amorphous SiO2 with 4.1 OH per nm², reaction O-H* + Ru(tmm)(CO)3 → O-Ru(CO)3(tmm·H)* (Ru(tmm)(CO)3 = tricarbonyl(trimethylenemethane)ruthenium) at a full inhibitor layer of (dimethylamino)trimethylsilane (bound by SiMe3(NMe2) + H* → SiC3H9* + C2H7N; 2.8 per nm²), less one molecule per cell,, 1.45 nm² cell; optB88-vdW//r2SCAN+rVV10 (remark: not checked against measurements; one patch of a glass that a learned potential made; the slab has a lower form); transition-state energy (relative to the separated reactants) 0.84 eV; activation barrier (from the adsorbed state) 1.68 eV; shift of the transition-state energy by the inhibitor (inhibited less uninhibited surface, each at its best site) 0.94 eV; reaction energy (from the separated reactants to the adsorbed products) -0.38 eV
clean copper (111) surface, reaction [C2H3O2]* + Hf(NMe2)4 → NMe2* + [C2H3O2]Hf(NMe2)3* (Hf(NMe2)4 = tetrakis(dimethylamido)hafnium) at a full inhibitor layer of acetic acid (bound by AcOH → C2H3O2* + ½ H2; 6.7 per nm²), less one molecule per cell,, 1.48 nm² cell; rev-vdW-DF2//r2SCAN+rVV10 (remark: not checked against measurements; the top may be a constrained point on the way into the layer); transition-state energy (relative to the separated reactants) -0.14 eV
non-crystalline HfO2 with 6.7 surface OH groups per square nanometer, reaction O-[C4H12NSi]* + HfI4 → O-HfI3* + [C4H12NSi]I at a full inhibitor layer of bis(dimethylamino)dimethylsilane (bound by SiMe2(NMe2)2 + H* → SiC4H12N* + C2H7N; 1.7 per nm²), 1.19 nm² cell; ωB97M-V//r2SCAN+rVV10 (remark: not checked against measurements; an unconfirmed saddle; one patch of a glass that a learned potential made); transition-state energy (relative to the separated reactants) 0.97 eV; activation barrier (from the adsorbed state) 1.71 eV
non-crystalline Ta2O5 with 4.7 surface OH groups per square nanometer, reaction O-H* + HfCl4 → O-HfCl3* + HCl at a full inhibitor layer of (dimethylamino)trimethylsilane (bound by SiMe3(NMe2) + H* → SiC3H9* + C2H7N; 3.9 per nm²), 1.27 nm² cell; r2SCAN+rVV10 (remark: not checked against measurements; a higher saddle may lie on the way; an unconfirmed saddle; one patch of a glass that a learned potential made; the slab has a lower form); transition-state energy (relative to the separated reactants) 2.45 eV; activation barrier (from the adsorbed state) 2.86 eV; shift of the transition-state energy by the inhibitor (inhibited less uninhibited surface, each at its best site) 3.83 eV
clean ruthenium (0001) surface, reaction Ru(cymene)(chd) → C16H21Ru* + H* (by C-H scission; Ru(cymene)(chd) = (1,3-cyclohexadiene)(p-cymene)ruthenium) at a full inhibitor layer of acetylacetone (enol) (bound by Hacac → C5H7O2* + ½ H2; 2.5 per nm²), less one molecule per cell,, 1.57 nm² cell; r2SCAN+rVV10 (remark: not checked against measurements; the top may be a constrained point on the way into the layer); transition-state energy (relative to the separated reactants) -0.18 eV; activation barrier (from the adsorbed state) 0.87 eV; shift of the transition-state energy by the inhibitor (inhibited less uninhibited surface, each at its best site) 2.19 eV
bare W(110), reaction Hf(NEtMe)4 → C12H31HfN4* + H* (by C-H scission; Hf(NEtMe)4 = tetrakis(ethylmethylamido)hafnium) at a full inhibitor layer of pyridine (bound by pyridine → C5H4N* + ½ H2; 4.7 per nm²), less one molecule per cell,, 1.48 nm² cell; optB88-vdW//r2SCAN+rVV10 (remark: not checked against measurements; the inhibitors move aside, over an unknown barrier); transition-state energy (relative to the separated reactants) 0.54 eV; activation barrier (from the adsorbed state) 1.69 eV; shift of the transition-state energy by the inhibitor (inhibited less uninhibited surface, each at its best site) 3.26 eV; reaction energy (from the separated reactants to the adsorbed products) -0.42 eV
bare C54 TiSi2(001) surface, reaction aniline → C6H6N* + H* (by C-H scission), 1.57 nm² cell; rev-vdW-DF2//r2SCAN+rVV10 (remark: r2SCAN+rVV10 missed its lab check on barriers; the slab has a lower form); transition-state energy (relative to the separated reactants) -0.36 eV
a-WO3 surface (4.1 OH nm⁻²) representing the native oxide of tungsten, reaction O-H* + MoO2Cl2 → O-MoO2Cl* + HCl at a full inhibitor layer of acetic acid (bound by AcOH + OH* → C2H3O2* + H2O; 3.4 per nm²), 1.46 nm² cell; HSE06-D3(BJ)//r2SCAN+rVV10 (remark: not checked against measurements; an unconfirmed saddle; one patch of a glass that a learned potential made); transition-state energy (relative to the separated reactants) 0.68 eV; activation barrier (from the adsorbed state) 1.73 eV; shift of the transition-state energy by the inhibitor (inhibited less uninhibited surface, each at its best site) 1.00 eV
molybdenum (110) surface with an ordered (2×1) oxygen adlayer in three-fold hollows at half-monolayer coverage, reaction Hf(NMe2)4 → C8H23HfN4* + H* (by C-H scission, with the H going to the surface's O; Hf(NMe2)4 = tetrakis(dimethylamido)hafnium), 1.12 nm² cell; RPBE//r2SCAN+rVV10 (remark: r2SCAN+rVV10 missed its lab check on barriers; crowded by its periodic images; other bonds change too); transition-state energy (relative to the separated reactants) 2.01 eV
amorphous-phase TiO2, reaction Ti-O + H2 → Ti-H + H-O of one molecule with one Ti-O bond, at one 1.82 Å bond picked for a low product, with the attacked Ti bonded to 5 O, and the leaving O to 2 Ti at an angle of 146° to the bond; rev-vdW-DF2 on r2SCAN+rVV10 geometries (remark: barely checked against measurements; a learned potential made the glass; other bonds change too; probably about 0.2 eV too low, to judge by coupled cluster on molecules; the search is unsure in glasses with a metal; reducing the cations instead may be far more favourable; the attacked bond doesn't fully break); transition-state energy (relative to the free gas and the empty glass) 1.54 eV; activation barrier (from the molecule's lowest state beside the bond) 0.77 eV
amorphous SiBCN with 8 at.% H (Si28B24N54C8H10 model), reaction B-N + HF → B-F + H-N of one molecule with one B-N bond, at one 1.51 Å bond picked as typical, with the attacked B bonded to 2 N and 1 C, and the leaving N to 1 B and 2 Si at angles of 124° and 140° to the bond; PBE0-D3(BJ) on r2SCAN+rVV10 geometries (remark: barely checked against measurements; the glass is a bond-switching model; this glass's gap and easiest reactions may be those of defects; probably about 0.2 eV too low, to judge by coupled cluster on molecules; the attacked bond doesn't fully break); transition-state energy (relative to the free gas and the empty glass) 0.81 eV; activation barrier (from the molecule's lowest state beside the bond) 0.46 eV
clean cobalt (0001) surface, reaction [C5H7O2]* + HfCl4 → Cl* + [C5H7O2]HfCl3* at a full inhibitor layer of acetylacetone (enol) (bound by Hacac → C5H7O2* + ½ H2; 2.7 per nm²), less one molecule per cell,, 1.47 nm² cell; r2SCAN+rVV10 (remark: not checked against measurements; a higher saddle may lie on the way; from a constrained structure, not a true saddle); transition-state energy (relative to the separated reactants) -2.13 eV; activation barrier (from the adsorbed state) 0.32 eV